Simulation summary

Compound & Functional & Remark & Result \\
\hline
Y single atom + V_S(top) + V_S(bottom), same column, in free-standing 1H-WS2 monolayer & RPBE on r2SCAN+rVV10 geometries & not checked against measurements & barrier to pass through the sheet from where it lands 5.77 eV \\
one Mg atom on a perfect, vacancy-free 1T-SnS2 ML sheet (freestanding) & HSE06+rVV10 on r2SCAN+rVV10 geometries & not checked against measurements; may not be converged & barrier to pass through the sheet from where it lands 3.53 eV \\
single Co atom on suspended pristine graphene, 4% biaxial tension applied & HSE06+rVV10 on r2SCAN+rVV10 geometries & not checked against measurements & barrier to pass through the sheet from where it lands 4.80 eV \\
one Y atom on free-standing pristine monolayer 1T-PtS2 & rev-vdW-DF2 on r2SCAN+rVV10 geometries & not checked against measurements; a trap on the path costs more to leave & barrier to pass through the sheet from where it lands 1.33 eV \\
one manganese atom on a suspended hexagonal BN single layer with one boron monovacancy & RPBE on r2SCAN+rVV10 geometries & not checked against measurements; leaving the opening costs more & barrier to pass through the sheet from where it lands 0.74 eV \\
Ti adatom on free-standing 1L 1H-MoSe2 with a V_Mo + 3V_Se defect complex of adjacent sites, cut from the upper face & HSE06+rVV10 on r2SCAN+rVV10 geometries & not checked against measurements; assumes that the spin changes freely; leaving the opening costs more & barrier to pass through the sheet from where it lands (from above) 0.61 eV; barrier to pass through the sheet from where it lands (from below) 0.62 eV \\
single Mg atom on S-deficient freestanding monolayer GaS, one S atom removed from the top surface & RPBE on r2SCAN+rVV10 geometries & not checked against measurements; a trap on the path costs more to leave; from below, a trap on the path costs more to leave & barrier to pass through the sheet from where it lands (from above) 1.45 eV; barrier to pass through the sheet from where it lands (from below) 1.18 eV \\
single Sb atom on freestanding pristine monolayer 1H-NbS2 & RPBE on rev-vdW-DF2 geometries & not checked against measurements & barrier to pass through the sheet from where it lands 5.27 eV \\